Simulation summary

CaBeGe (P63/mmc) by DFT-PBEsol => pressure coefficient dν/dP of the highest optical mode at Γ 9.13 cm⁻¹ per GPa, Grüneisen constant of the highest-wavenumber vibration at the Brillouin zone centre 1.20, pressure derivative of the highest Raman-active phonon frequency 9.13 cm⁻¹ per GPa, lowest mode Grüneisen parameter among Γ-point phonons above 50 cm⁻¹ 0.40, hydrostatic bulk modulus 61 GPa, ω_max(Γ) without LO-TO splitting 465 cm-1
CoNiSi4 (P4/mmm) by DFT-PBEsol => pressure coefficient dν/dP of the highest optical mode at Γ 4.20 cm⁻¹ per GPa, Grüneisen constant of the highest-wavenumber vibration at the Brillouin zone centre 1.76, pressure derivative of the highest Raman-active phonon frequency 4.20 cm⁻¹ per GPa, lowest mode Grüneisen parameter among Γ-point phonons above 50 cm⁻¹ 1.47, hydrostatic bulk modulus 182 GPa, ω_max(Γ) without LO-TO splitting 435 cm-1